Simulation summary

DFT-HSE06 gives BaCrNiAs2 (#119) (remark: doubtful) a DOS near E_F (about ±0.2 eV) of 0.187 states/eV per atom, a spin polarisation of the electronic states near the Fermi level of 100 % and a largest local magnetic moment (spin contribution) of 3.335 μ_B.
optB86b-vdW gives Zr2CoSi2 (#12) (+1.6% uniaxial strain along [010]) a DOS near E_F (about ±0.2 eV) of 0.717 states/eV per atom.
SCAN gives Ta3Mo2 (#139) a DOS near E_F (about ±0.2 eV) of 0.827 states/eV per atom.
DFT-r2SCAN predicts that rock salt LaO (+1.5% biaxial strain in the (001) plane) has a DOS near E_F (about ±0.2 eV) of 0.515 states/eV per atom, a Fermi-surface average of v_F of 6.940 10⁵ m/s, an orientationally averaged unscreened plasma frequency of 6.563 eV, an intraband plasma frequency ω_p (E ∥ ab) of 6.529 eV, a c-axis Drude plasma frequency of 6.630 eV and a ρ_0λ averaged over transport directions of 8.859 10⁻¹⁶ Ω m².
r2SCAN+rVV10 predicts that TiNb2Mn3 (#123) (+1% uniaxial strain along [100], other dimensions held) has a DOS near E_F (about ±0.2 eV) of 0.521 states/eV per atom, a spin polarisation of the electronic states near the Fermi level of -47.93 % and a largest local magnetic moment (spin contribution) of 0.593 μ_B.
optPBE-vdW predicts that Cr3Ru (#71) has a DOS near E_F (about ±0.2 eV) of 1.165 states/eV per atom and a Fermi-surface average of v_F of 3.169 10⁵ m/s.
DFT (LDA) gives half-Heusler MnCoTe (-1.5% uniaxial strain along [111]) a DOS near E_F (about ±0.2 eV) of 0.460 states/eV per atom, a Fermi-surface average of v_F of 4.169 10⁵ m/s, a spin polarisation of the electronic states near the Fermi level of 99.99 % and a largest local magnetic moment (spin contribution) of 3.315 μ_B.
DFT-HSE06 predicts that W2IrRu (#123) has a DOS near E_F (about ±0.2 eV) of 0.549 states/eV per atom, a Fermi-surface average of v_F of 7.297 10⁵ m/s, a shear modulus (VRH average) of 176.2 GPa, a Young's modulus (Voigt–Reuss–Hill average) of 454.0 GPa, an elastic stiffness constant C11 of 684.1 GPa and an elastic stiffness constant C12 of 123.0 GPa.
DFT-HSE06 gives SrMgZn5 (I-4m2) a DOS near E_F (about ±0.2 eV) of 0.215 states/eV per atom.
BLYP gives Ca3PdAg2 (#123) (remark: doubtful) a DOS near E_F (about ±0.2 eV) of 0.537 states/eV per atom.
HSE06+D3(BJ) predicts that Hf2TiSe3Te3 (#156) (at 0.5 GPa) has a DOS near E_F (about ±0.2 eV) of 0.187 states/eV per atom.
DFT (LDA) predicts that CuHfN2 (#156) has a DOS near E_F (about ±0.2 eV) of 0.858 states/eV per atom and a Fermi-surface average of v_F of 2.647 10⁵ m/s.
r2SCAN+D3(BJ) predicts that NbZr2S3Te3 (#8) has a DOS near E_F (about ±0.2 eV) of 0.463 states/eV per atom.
v2-sregTM predicts that Ag (Fm-3m) has a DOS near E_F (about ±0.2 eV) of 0.269 states/eV per atom, a Fermi-surface average of v_F of 14.02 10⁵ m/s, an orientationally averaged unscreened plasma frequency of 9.063 eV and a ρ_0λ averaged over transport directions of 8.550 10⁻¹⁶ Ω m². In experiments on it, the plasma energy is 9.12 eV (Drude model).
DFT-r2SCAN predicts that Hf2Sn (#65) (+2% biaxial strain in the (100) plane, other dimensions held) has a DOS near E_F (about ±0.2 eV) of 0.664 states/eV per atom, a strain-induced change in total energy of 12.59 meV atom⁻¹ and an average in-plane stress (σ_xx + σ_yy)/2 (tensile > 0) of 4.458 GPa.
DFT-PBEsol predicts that Zr5W (#12) has a DOS near E_F (about ±0.2 eV) of 1.317 states/eV per atom, a shear modulus (VRH average) of 40.98 GPa, a Young's modulus (Voigt–Reuss–Hill average) of 108.8 GPa, a Hill-averaged Poisson ratio of 0.327, a polycrystalline longitudinal elastic wave velocity v_l of 4.336 km s⁻¹ and a speed of sound (shear waves, polycrystal) of 2.199 km s⁻¹.